We ran HSE06 hybrid DFT on W on In's site with added H near the interface of amorphous HfO2 on amorphous In3GaZn2O8 (6.6 Å into the amorphous In3GaZn2O8 from interface 1) (remark: one site in one model; not checked against measurements) and found that its binding energy of H relative to interstitial H at 6.3 Å into the amorphous In3GaZn2O8, positive for bound, EF at the a-In3GaZn2O8 VBM is -0.21 eV, its H binding energy relative to interstitial H 6.3 Å into a-In3GaZn2O8, positive if bound, EF at midgap of a-In3GaZn2O8 is -0.21 eV and its binding energy of H relative to interstitial H at 6.3 Å into the amorphous In3GaZn2O8, positive for bound, EF at the a-In3GaZn2O8 CBM is -0.21 eV.